| crystal | symmetry | case | theory | remark | result |
|---|---|---|---|---|---|
| 4H-SiC | - | P atom occupying a C lattice site adjacent to a vanadium atom occupying a Si lattice site, 4H polytype, charge +1, spin 1/2, on the quasi-cubic site of C and the quasi-cubic site of Si, about Cs symmetry, nucleus: Si with 4 C at 1.86 to 1.89 Å, 3.22 Å from the atom with the most spin, mean of 2 alike | DD-PBE0 on HSE06 geometries | the isotropic part lacks core polarization | ²⁹Si Fermi contact term -9.07 MHz; axial spin-dipolar term b of the ²⁹Si A-tensor (A∥ = a_iso + 2b) -0.89 MHz |
| β-Ga2O3 | - | vanadium atom occupying a Ga lattice site, charge +1, spin 1/2, on the Ga site with 6 O at a mean 2.00 Å, about Cs symmetry, nucleus: Ga with 6 O at 1.92 to 2.15 Å, 3.15 Å from the atom with the most spin, mean of 2 alike | r²SCAN on HSE06 geometries | - | ⁶⁹Ga quadrupole coupling constant 12.1 MHz; ∫(ρ↑ − ρ↓) dV over the atom's Voronoi cell 0.000 electrons |
| I-adsorbed Si(100) (θ = 10.2 I/nm², clean starting surface: p(2×2), buckled dimers) | - | 1.18 nm² cell | r²SCAN+rVV10 | a rebuilt layer, which a real surface needn't reach | mean QTAIM (Bader) atomic charge of added I bonded to 1 Si -0.50 e; average I–Si bond length of added I bonded to 1 Si 2.467 Å |
| C on N's site with added H near the interface of SiO2 on the polar faces of GaN | - | 3.9 Å into the GaN from interface 1, the Ga face, (0001), of GaN against SiO2 | HSE06 | one site in one model; this method missed its lab check | (+1/0) charge transition level above the VBM of GaN 0.00 eV |
| amorphous In-Ga oxide (In:Ga = 1:5) | - | O atom (bonded to 2 In and 2 Ga; 3.39 Å from the defect) at an O vacancy holding one H (charge -1; as H on metal; the missing O was bonded to 1 In and 2 Ga; nearest metals Ga at 1.7 Å, In at 1.8 Å, Ga at 2.2 Å, Ga at 3.2 Å and Ga at 3.3 Å) | r²SCAN | not checked against measurements; a learned potential made the glass; metals trap two of the electrons, and in HSE06 such forms are almost never as stable as charge +1; without the cell's charged background, about 0.2 eV higher per unit of positive charge; with the core hole its sign may differ | initial-state ΔBE(O 1s) vs. the O mean in the defect-free film -0.19 eV; ΔEB(O 1s, initial state) with respect to the same site in the defect-free cell 0.09 eV |
| aluminum nitride AlN | - | S atom occupying a N lattice site adjacent to an Al-site vacancy, charge -1, spin 1/2, about C1 symmetry, nucleus: N with 4 Al at 1.88 to 1.90 Å, 2.89 Å from the atom with the most spin, the lower in isotropic coupling's size of 2 such | HSE06 | - | ¹⁴N Fermi contact hyperfine constant 3.70 MHz; ¹⁴N dipolar HFCC A_dip (A∥ = A_iso + 2A_dip) 1.83 MHz; CQ(¹⁴N) -0.04 MHz; ∫(ρ↑ − ρ↓) dV over the atom's Voronoi cell 0.031 electrons; site-projected net spin of s character (PAW sphere) 0.002 electrons; Np↑ − Np↓ in the atom's PAW sphere 0.022 electrons |
| rutile TiO2 with 1 Sc for Ti and 1 interstitial Li in 16 formula units | - | lowest arrangement found, stress-free, space group P1, the ideal rutile cell's axes a ≤ b | r²SCAN+rVV10 | this method missed its lab check; the rutile cell can't hold a distortion that may lower it; undoped rutile TiO2 comes out much too soft | soft-mode wavenumber along a 66 1/cm; soft-mode frequency (E ∥ b) 85 1/cm; soft TO mode frequency for E ∥ c 67 1/cm; relative contribution of the soft mode to the lattice dielectric constant along a 0.18; proportion of the ionic dielectric response along b arising from the soft phonon 0.10; relative contribution of the soft mode to the lattice dielectric constant along c 0.11 |
| zircon-type ZrSiO4 | - | Al atom occupying a Si lattice site adjacent to an O-site vacancy, charge +2, spin 1/2, about C1 symmetry, nucleus: O with 1 Si at 1.62 Å and 2 Zr at 2.14 to 2.28 Å, 2.61 Å from the atom with the most spin | DD-PBE0 on HSE06 geometries | - | isotropic ¹⁷O hyperfine constant A_iso -10.6 MHz; A_dip(¹⁷O) (A∥ = A_iso + 2A_dip) -5.42 MHz; CQ(¹⁷O) 2.69 MHz; ∫(ρ↑ − ρ↓) dV over the atom's Voronoi cell 0.029 electrons |
| single oxygen vacancy near the interface between (100)-oriented orthorhombic HfO2 and the amorphous SiO2 beneath it | - | 0.7 Å into the orthorhombic HfO2 from interface 1, at a site bonded to 2 Hf | HSE06 | one site in one model; this method missed its lab check | trap level Et(+1/0) referenced to EV of orthorhombic HfO2 4.89 eV; trap depth ε(+1/0) below the o-HfO2 CBM 1.14 eV; thermodynamic charge-state transition energy (+1/0) measured from the valence band top of amorphous SiO2 5.46 eV; CTL (+1/0) depth below the a-SiO2 CBM 2.02 eV |
| lone Ag adatom on stepped Ru(0001) at the B step (triangular microfacet) | - | - | RPBE | the same calculation in r2SCAN+rVV10 missed its lab check on barriers | hopping activation energy on the upper side of the step, on the terrace 0.059 eV; hop barrier for an adatom attached at the step's foot, moving along the step 0.319 eV; step-down diffusion barrier via the hopping mechanism, relative to the upper-edge site 0.433 eV; EES (hopping), descent saddle relative to terrace saddle 0.420 eV |
| Ta2O5 glass | - | reaction Ta-O + HCl → Ta-Cl + H-O of one molecule with one Ta-O bond, at one 1.87 Å bond picked as typical, with the attacked Ta bonded to 6 O, and the leaving O to 2 Ta at an angle of 135° to the bond | PBE0-D3(BJ) on r²SCAN+rVV10 geometries | a learned potential made the glass; the molecule splits at another bond first; the attacked bond doesn't fully break | calculated Γ–Γ gap of the periodic cell in the product configuration 5.14 eV |
| initially bare Au(100), after adsorbing 11.9 F per nm² | - | 1.34 nm² cell | r²SCAN+rVV10 | a rebuilt layer, which a real surface needn't reach | mean QTAIM (Bader) atomic charge of added F bonded to 2 Au -0.59 e; average F–Au bond length of added F bonded to 2 Au 2.179 Å |
| fragmentation of surface-bound Al(C2H5)3 into Al(C2H5)2 and C2H5 adsorbates on Al-terminated Al3Ta(110) after preadsorption of 5.0 × 10¹⁴ I atoms/cm² | - | 1.4 nm² cell | harmonic transition-state theory on r²SCAN+rVV10//rev-vdW-DF2 | the same calculation in rev-vdW-DF2 missed its lab check on clean surfaces' barriers; an adsorbed state may be short-lived; the saddle has no imaginary mode on a rigid slab; may be too fast, as any rise to the separated fragments isn't counted | lg(k_fwd/s⁻¹) at 200 °C 10.0; lg(k_fwd/s⁻¹) at 300 °C 10.2; lg(k_fwd/s⁻¹) at 400 °C 10.3 |
| amorphous In-Ga-Zn oxide (In:Ga:Zn = 2:3:1) | - | Zn atom (bonded to 4 O at 1.93 to 1.99 Å), defect-free, quenched sample 4 | r²SCAN with semicore states | such values missed their lab check; a learned potential made the glass | zinc-67 quadrupolar coupling C_Q -14.7 MHz |
| OH/H-terminated Ge(100)-(2×1) (one of each per dimer, all OH on the same side of the dimer row) | - | surface Ge atom (bonded to H and 3 Ge; 1.6 Å below the adsorbate-free surface's top heavy atom) beside reacted SiHCl3 (split into Cl3HOSi (with OH from the slab, with no bond to the surface) and H (on Ge)), coverage 0.78 per nm² | HSE06 ΔSCF on r²SCAN+rVV10 geometries | its lab check passed, but had no case like this; a 3p hole stands in for the 3d one; other products may be lower | Ge 3d5/2 binding energy (referenced to the vacuum level of the adsorbate-free surface, calibrated to one measured line) 34.07 eV; ΔEB(Ge 3d5/2) relative to the substrate line 0.12 eV |
| monoclinic HfO2 | P21/c | La on Hf's site next to interstitial Cu, charge -1, spin 1/2, about C1 symmetry, nucleus: Hf with 7 O at 2.08 to 2.25 Å and 1 Cu at 2.59 Å, 2.59 Å from the atom with the most spin | DD-PBE0 on HSE06 geometries | hardly checked against measurements for such a metal; this charge is never the stable one; the orbital term is left out, and may be large; the isotropic part lacks core polarization | ¹⁷⁷Hf Fermi contact hyperfine interaction 17.3 MHz; ¹⁷⁷Hf dipolar HFC A_dip (A∥ = A_iso + 2A_dip) 6.47 MHz |
| titanium silicide Ti5Si3 | P6_3/mcm | Y atom occupying a Si lattice site, rich limits set by the pure elements or spontaneous vacancies, ignoring other compounds | PBEsol on r²SCAN geometries | not checked against measurements | dissolution energy of Y from bulk Y (Ti-rich) 3.02 eV; dissolution energy of Y from bulk Y (Si-rich) 5.25 eV |
| isolated slab with 6 metal-atom layers built from bulk P21/c ZrO2 in the (111) orientation | - | bare, doped with 2 La for Zr and 1 O vacancy per 49 Å² cell, dopants in the middle layers | r²SCAN+rVV10 | not checked against measurements | mean change on doping in the bond vectors of cation layer 1, counted from the surface, mean of both faces 0.10 Å; mean change on doping in the bond vectors of cation layer 2, counted from the surface, mean of both faces 0.20 Å; mean change on doping in the bond vectors of cation layer 3, counted from the surface, mean of both faces 0.45 Å |
| α-Al2O3 | R-3c | Ga atom occupying an Al lattice site adjacent to an Al-site vacancy, charge 0, spin 3/2, about C1 symmetry, nucleus: O with 3 Al at 1.86 to 1.93 Å, 3.28 Å from the atom with the most spin | HSE06 | a state with opposed spins is lower; the ground state is unsure | Np↑ − Np↓ in the atom's PAW sphere 0.636 electrons |
| a-InGaO (In:Ga = 1:2) | - | O atom (bonded to 2 In and 2 Ga at 1.84 to 2.29 Å), defect-free, quenched sample 3 | LAK on r²SCAN geometries | such values missed their lab check; a learned potential made the glass | ¹⁷O NMR quadrupolar coupling parameter C_Q -3.39 MHz |
| reaction Ir(C2H4)2(acac)* + O* → Ir(C2H4)2* + CH3C(O)2CHC(CH3)O* on Ir(111) precovered with 7.4 O per nm² | - | 1.61 nm² cell, acac: acetylacetonate | harmonic transition-state theory on rev-vdW-DF2 | this method missed its lab check on clean surfaces' barriers; only an estimate, as no saddle converged; may be too fast, as any rise to the separated fragments isn't counted | log10 of the forward rate constant in s⁻¹ at 200 °C, per site at unit coverages -8.6; log10 of the forward rate constant in s⁻¹ at 300 °C, per site at unit coverages -4.4; log10 of the forward rate constant in s⁻¹ at 400 °C, per site at unit coverages -1.5 |
| a Ge dangling bond (backed by three Ge) with B in place of the Ge near the interface of GeO2 on Ge(001) | - | 0.8 Å into the Ge from interface 1 | HISS | one site in one model; the same calculation in HSE06 missed its lab check | E(0/-1) − EV, with EV of Ge 0.56 eV |
| Pt-Al compound Pt2Al3 | P-3m1 | free-standing 0.8 nm thick (10-10) film, 7 atomic layers, both faces Al-terminated | RPBE on rescaled r²SCAN geometries | - | electronic density of states at the Fermi energy, N(EF) 0.155 states/(eV atom) |
| pair of neutral La and Re atoms in vacuum | - | lowest electronic state found, relative to the separate atoms | scalar-relativistic r²SCAN | not checked against measurements | interaction energy at a separation of 0.9 Å 501.7 eV; interaction energy at a separation of 1 Å 310.2 eV |
| pristine m-WO3(001) | - | ordered monolayer of the thiol C11H25NS (R-SH → RS* + H*, R = 11-aminoundecyl, H* on a surface anion), 1.84 molecules per nm², 1 per cell | rev-vdW-DF2 | this kind of calculation missed its lab check; such tilts were far too large; protons moved, so the layer isn't quite the equation's product | chain tilt θt away from the perpendicular to the surface 71 ° |
| a-InZnO (In:Zn = 2:1) | - | O atom (bonded to 1 In and 3 Zn; 3.44 Å from the defect) at interstitial H (charge -1; as H on metal; nearest metals Zn at 1.9 Å, In at 2.0 Å, Zn at 2.1 Å, Zn at 2.8 Å and In at 3.3 Å) | LAK on r²SCAN geometries | such values missed their lab check; a learned potential made the glass; usually not the lowest form at this charge | ¹⁷O NMR quadrupolar coupling parameter C_Q 2.52 MHz |
| the aqueous cleavage of the In-N bond of InCl2(H2O)-NHIn(OH)2(H2O) (a cluster model of InN) by H3PO4 | - | 3 further explicit waters, etchant at 1 mol/L, a path on which the metal first binds the new group | LC-ωPBE-D3(BJ)/SMD//B3LYP-D4 | this method missed its lab check; includes the metal's uptake of water; the metal may hold too few waters; forms with a further bridge, which can be much lower, were left out | free energy of the pre-reaction complex with respect to the isolated reactants at 25 °C -54.3 kJ mol⁻¹; Gibbs free energy of the first transition state (In-O bond formation) relative to the separated reactants at 25 °C -49.4 kJ mol⁻¹; relative Gibbs energy of intermediate 1 (bond intact, new group other than H2O on the metal center, 25 °C, separated reactants = 0) -72.5 kJ mol⁻¹; free energy of the second transition state (formation of the In–O bond) relative to the isolated reactants at 25 °C -67.0 kJ mol⁻¹; Gibbs free energy change at 25 °C from the separated reactants to the second intermediate, with the bond intact and a new non-water ligand on the metal center -68.3 kJ mol⁻¹; Gibbs energy of the third transition state relative to the separated reactants (In-N breaks, In-O breaks and H transfer, 25 °C) -0.2 kJ/mol |
| fluorine-passivated anatase TiO2(101), 5.2 terminal + 5.2 bridging F per nm² | - | C atom (bonded to O and 2 C; one of 2 alike) of intact adsorbed acetylacetone (enol), coverage 0.86 per nm² | PBEsol ΔSCF on r²SCAN+rVV10 geometries | not checked against measurements; a bond of the surface opens | C 1s CLS relative to the C bonded to O and 2 C in gas-phase acetylacetone (Hacac), with C–O bond 1.25 Å and C–C bonds 1.43 to 1.50 Å 1.05 eV |
| amorphous indium gallium zinc oxide with an atomic ratio of In:Ga:Zn = 2:1:1 | - | O atom (bonded to 2 In, 1 Ga and 1 Zn; 3.30 Å from the defect) at two interstitial H from a split H2 (charge 0; as one H on metal and a hydroxyl; the metals nearest to either H are In at 1.7 Å, Zn at 2.5 Å, Ga at 2.6 Å, In at 2.6 Å and Ga at 3.0 Å) | r²SCAN | not checked against measurements; a learned potential made the glass; the structure isn't a minimum in HSE06; with the core hole its sign may differ | initial-state ΔBE(O 1s) vs. the O mean in the defect-free film 0.13 eV; ΔEB(O 1s, initial state) with respect to the same site in the defect-free cell -0.01 eV |
| Al7BN8 | Cm | Sc on Al's site, an ordered alloy, on the 4b site with 4 N neighbours at a mean 1.90 Å, in the growth that favours it most, with chemical potentials relative to the elements of -3.33 eV for Sc and -2.23 eV for Al | r²SCAN with HSE06 band edges | the host itself is unstable; the chemical potentials are unsure; an unsure finite-size correction; not checked against measurements | formation energy in the -4 charge state with the Fermi level at the valence band maximum 21.36 eV |
| bare Co(0001) | - | etch step CF4(g) → CF3 (near the surface, with no covalent bond to it) + F (on 3 Co) (CF4 breaking its C-F bond), 0.84 nm² cell | r²SCAN+rVV10 | not checked against measurements | activation barrier relative to the adsorbed state 1.53 eV; energy of the transition state relative to the isolated reactants 1.31 eV; backward reaction barrier 0.40 eV; max_(i<j) (Ej − Ei) along the reaction path 1.53 eV |
| hafnium carbide HfC | Fm-3m | Co atom occupying a C lattice site, rich limits set by the pure elements or spontaneous vacancies, ignoring other compounds | RPBE on r²SCAN geometries | not checked against measurements | dissolution energy of Co from bulk Co (Hf-rich) 3.57 eV; dissolution energy of Co from bulk Co (C-rich) 4.69 eV |